WTaGe2Si2 (#99) by MACE-MPA-0 (machine-learned potential) → formation energy -0.20 eV/atom
Zn2SeTe (P3m1) by GGA-PBEsol → formation energy -0.40 eV/atom
NaZrAl4 (#6) by PET-MAD-S 1.6 (machine-learned potential) → formation energy -0.03 eV/atom
SnPtS2Se2 (Imm2) by MACE-MPA-0 (machine-learned potential) → formation energy -0.37 eV/atom
cinnabar (HgS) (#154) by LDA → formation energy -0.40 eV/atom; vs experimental value: formation enthalpy = -58.2 kJ/mol (α (cinnabar), 298 K)
AuCuAl4 (#66) by PET-OMat-S (machine-learned potential) → formation energy -0.18 eV/atom
Zn3SiSe (P3m1) by LDA → formation energy 0.05 eV/atom
AgInS2 (#160) by PET-OMat-S (machine-learned potential) → formation energy -0.37 eV/atom
Ga2CuIn (P4/mmm) by GGA-PBEsol → formation energy 0.12 eV/atom
2H-SiC (#186), started as wurtzite by rSCAN (remark: doubtful: it includes the strain energy of another functional's geometry) → formation energy -0.35 eV/atom; vs experimental value: SiC (phase not stated): formation enthalpy = -65.3 kJ/mol, or -0.338 eV/atom (298 K, marked uncertain)
cubic perovskite YAlO3 by GGA-PBE → formation energy -3.20 eV/atom; vs experimental value: YAlO3 (perovskite, Pnma): formation enthalpy = -1813.4 kJ/mol (298 K)
Fe2CoNi2 (#107) by GGA-PBEsol (remark: doubtful) → formation energy -0.01 eV/atom
LaYbAl2O6 (#164) by MACE-MPA-0 (machine-learned potential) → formation energy -3.01 eV/atom
Sr2HfZrO6 (#123) by LAK (remark: doubtful: it includes the strain energy of another functional's geometry) → formation energy -3.67 eV/atom
V2WTiO8 (#6) by GGA-PBEsol (remark: doubtful: it includes the strain energy of another functional's geometry) → formation energy -2.50 eV/atom
SnPb3Se4 (#221) by r²SCAN → formation energy -0.60 eV/atom
Ge2ZnO3 (C2/m) by SevenNet-l3i5 (machine-learned potential) (remark: doubtful: it relaxed to a cell whose proportions differ from the given one's by over 8%) → formation energy -1.17 eV/atom
YCrO3 (#62) by PBE+U → formation energy -3.22 eV/atom
CaMgH4 (P4/mmm) by GGA-PBEsol → formation energy -0.34 eV/atom
Ta5VN3 (#8) by r²SCAN → formation energy -1.02 eV/atom
HfZrTi2O8 (C222) by r²SCAN (remark: doubtful: it includes the strain energy of another functional's geometry) → formation energy -3.50 eV/atom
TiWCu3Ni3 (Pmm2) by rSCAN (remark: doubtful: it includes the strain energy of another functional's geometry) → formation energy 0.12 eV/atom
K2PbCuBr6 (#225) by r²SCAN → formation energy -1.30 eV/atom
Pb2ZrTiO6 (#160) by GGA-PBE → formation energy -2.36 eV/atom